Nb2IrPd in No. 123 | r2SCAN+rVV10 | average volume per atom 15.8 Å³ per atom
MgP2 in No. 33 | r2SCAN meta-GGA | average volume per atom 23.0 Å³ per atom
LuIrAl in No. 189 | DFT (PBEsol) | average volume per atom 18.0 Å³ per atom
Cs3RbTeSSe4 in No. 8 | r2SCAN meta-GGA | average volume per atom 38.7 Å³ per atom
Ir3Co4 in No. 139 | r2SCAN meta-GGA | average volume per atom 12.5 Å³ per atom
Zr4CN2 in Imma | r2SCAN meta-GGA | average volume per atom 14.2 Å³ per atom
Sc4CSn2 in I4/mmm | r2SCAN meta-GGA | average volume per atom 21.2 Å³ per atom
FePt4 in No. 87 | EAM (force field) | average volume per atom 14.1 Å³ per atom